First-principles data

| formula | space group | theory | result |
|---|---|---|---|
| SrZnV(PO4)2 | P-1 | r²SCAN+U | pressure coefficient of the band gap dE_g/dP 17.1 meV/GPa; calculated band gap volume deformation potential -1.48 eV; calculated change in the smallest direct energy gap per unit volumetric strain -1.63 eV; slope of ln(magnetic moment) vs. ln(volume) 0.10; bulk modulus −V(∂P/∂V) 86.7 GPa |
| monoclinic Cu₂Sc₃Y₂ | C2/m, No. 12 | DFT (r2SCAN) | product of resistivity and electron mean free path along the least favourable axis 62.2 ×10⁻¹⁶ Ω m² |
| tetragonal HfTiZnZr | P4mm, No. 99 | DFT (r2SCAN) | Hf 5d partial density of states at the Fermi level per eV per Hf atom 0.58; Zr 4d partial density of states at the Fermi level per eV per Zr atom 1.14; Ti 3d partial density of states at the Fermi level per eV per Ti atom 1.33; Zn 3d partial density of states at the Fermi level per eV per Zn atom 0.015 |
| hexagonal Ba₃C₃CoN₃ | P6₃/m, No. 176 | DFT (r2SCAN) | C–N nearest-neighbor distance 1.24 Å; Co–C nearest-neighbor distance 1.75 Å; Ba–N nearest-neighbor distance 2.76 Å |